First-principles data

When antifluorite rubidium oxide in Fm-3m, #225 is calculated with HSE, the calculated VBM–CBM gap is 2.78 eV.